{"compound": "AlSiAsO6", "space_group": "P42nm", "method": "r2SCAN+rVV10", "mean atomic volume [Å³/atom]": 8.5}
{"compound": "orthorhombic Ti₂CaO₅", "space_group": "Pmmn", "method": "HSE", "mean atomic volume [Å³/atom]": 13.0}
{"compound": "orthorhombic TaNa₃Te₄", "space_group": "Pmn2₁", "method": "r2SCAN+rVV10", "mean atomic volume [Å³/atom]": 33.9}
{"compound": "orthorhombic WZnNa₄N₄", "space_group": "I222", "method": "HSE", "mean atomic volume [Å³/atom]": 14.4}
{"compound": "orthorhombic ordered Cd₀.₅Zn₀.₅SnN₂", "space_group": "Pmn2₁", "method": "r2SCAN+rVV10", "mean atomic volume [Å³/atom]": 14.3}
{"compound": "Ag4(SO4)Te", "space_group": "P213", "method": "r²SCAN", "mean atomic volume [Å³/atom]": 16.7}
{"compound": "orthorhombic V₅Ga₃O₁₂", "space_group": "I2₁2₁2₁", "method": "r2SCAN+U", "mean atomic volume [Å³/atom]": 10.7}
{"compound": "Mg19Zn21Al4Si40P84", "space_group": "C2", "method": "LAK", "mean atomic volume [Å³/atom]": 20.3}